- HfO2 film on the Si(001) substrate, Hf atom (bonded to 5 O at 1.96 to 2.17 Å and 1 Si at 3.08 Å; 1.9 Å from the defect's centre; 2.1 Å into the amorphous HfO2 from the interface) at an O vacancy (charge 0; 1.0 Å into the amorphous HfO2 from the interface) in a stack: HSE06 ΔSCF (remark: atoms' shifts narrowly missed their lab check; one small model of the interface; the frozen core made Hf's shifts 21% too large in test molecules) ΔE_B(Hf 4f) relative to the same atom in the defect-free system 0.09 eV
- single-layer WSe2 with an amorphous HfO2 overlayer, Hf atom (bonded to 1 H at 1.89 Å and 5 O at 2.04 to 2.12 Å; bonded to the added H; 5.4 Å into the amorphous HfO2 from the interface) at interstitial H (charge -1; 6.6 Å into the amorphous HfO2 from the interface) in a stack: r²SCAN ΔSCF on HSE06+D3(BJ) geometries (remark: atoms' shifts narrowly missed their lab check; one small model of the interface; includes a wider rearrangement of the stack; the frozen core made Hf's shifts 21% too large in test molecules) Hf 4f core-electron binding energy shift (ΔCEBE), zeroed at the interior average of the amorphous HfO2 film without the defect -0.35 eV
- hafnium zirconate [No. 7], W incorporated on the Hf sublattice adjacent to C incorporated on the O sublattice (W_Hf–C_O), polar orthorhombic phase, Hf and Zr in alternate (001) planes, charge 0, on the O site with 2 Hf at 2.04 to 2.13 Å and 1 Zr at 2.17 Å, atom: Hf with 6 O at 2.04 to 2.24 Å and 1 C at 2.28 Å, 2.3 Å from the defect: HSE06 ΔSCF on r²SCAN geometries (remark: such values missed their lab check, which had only other elements; the frozen core may make Hf's shifts 10 to 20% too large) Hf 4f XPS chemical shift relative to the defect-free host -0.24 eV
- HfO2/SiO2 bilayer on (001)-oriented Si0.5Ge0.5 epitaxially strained to the Si lattice, Hf atom (bonded to 6 O at 1.97 to 2.20 Å; 4.9 Å into the amorphous HfO2 from the SiO2/HfO2 interface nearest the channel's upper face) in a stack: PBEsol ΔSCF on HSE06 geometries (remark: atoms' shifts narrowly missed their lab check; one small model of the interface; the alloy is an ordered stand-in; a final state kept from drawing electrons into an empty level; the frozen core made Hf's shifts 21% too large in test molecules) ΔE_B(Hf 4f) referenced to the average line position inside the a-HfO2 layer 0.05 eV, Hf 4f binding energy shift without final-state screening, measured from the average line inside the amorphous HfO2 0.07 eV, total minus initial-state Hf 4f core-level shift (both relative to the mean line inside the amorphous HfO2) -0.02 eV
- HfO2/SiO2 on a (001)-oriented silicon substrate, Hf atom (bonded to 5 O at 1.96 to 2.18 Å; 0.7 Å into the amorphous SiO2 from the SiO2/HfO2 interface nearest the channel's upper face) in a stack: HSE06 ΔSCF (remark: atoms' shifts narrowly missed their lab check; one small model of the interface; a final state kept from drawing electrons into an empty level; the frozen core made Hf's shifts 21% too large in test molecules; includes this model's interface dipole) ΔE_B(Hf 4f) referenced to the average line position inside the a-HfO2 layer 0.68 eV
- o-phase Hf0.5Zr0.5O2 with W(001) top and bottom electrodes and 6.0 added O per nm², Hf atom (bonded to 6 O at 2.01 to 2.23 Å; 2.1 Å from the defect's centre; 3.1 Å into the orthorhombic Hf0.5Zr0.5O2 from the electrode's outer plane that the polarization points away from) at an O vacancy (1.4 Å outside the electrode's outer plane that the polarization points away from) in a stack: PBEsol ΔSCF on r²SCAN geometries (remark: atoms' shifts narrowly missed their lab check; one small model of the interface; the stack has a lower, rebuilt form; atoms move off their sites; the defect has rebonded away from its first site; the frozen core made Hf's shifts 21% too large in test molecules) ΔE_B(Hf 4f) relative to the same atom in the defect-free system -0.21 eV, Hf 4f binding-energy shift excluding final-state screening, vs. the same atom with no defect -0.06 eV, Hf 4f ΔBE, final-state part (with defect minus without, same atom) -0.15 eV
- amorphous HfO2 on amorphous SiO2, Hf atom (bonded to 7 O at 2.01 to 2.37 Å; 4.6 Å from the defect's centre; 0.3 Å into the amorphous HfO2 from the interface) at interstitial H (charge +1; 1.3 Å into the amorphous HfO2 from the interface) in a stack: PBEsol ΔSCF on HSE06 geometries (remark: atoms' shifts narrowly missed their lab check; one small model of the interface; includes a wider rearrangement of the stack; the frozen core made Hf's shifts 21% too large in test molecules) ΔE_B(Hf 4f) relative to the same atom in the defect-free system 0.26 eV, Hf 4f binding-energy shift excluding final-state screening, vs. the same atom with no defect 0.28 eV, Hf 4f ΔBE, final-state part (with defect minus without, same atom) -0.02 eV
- TiN(001)/m-HfO2(010)/TiN(001) (+7.5 O/nm²), Hf atom (bonded to 6 O at 1.94 to 2.23 Å; 2.9 Å from the defect's centre; 3.0 Å into the monoclinic HfO2(010) from the electrode's outer plane) at H on O's site (2.0 Å into the monoclinic HfO2(010) from the electrode's outer plane) in a stack: PBEsol ΔSCF on r²SCAN geometries (remark: atoms' shifts narrowly missed their lab check; one small model of the interface; includes a wider rearrangement of the stack; atoms move off their sites; the frozen core made Hf's shifts 21% too large in test molecules) ΔE_B(Hf 4f) relative to the same atom in the defect-free system 0.02 eV, Hf 4f binding-energy shift excluding final-state screening, vs. the same atom with no defect 0.05 eV, Hf 4f ΔBE, final-state part (with defect minus without, same atom) -0.03 eV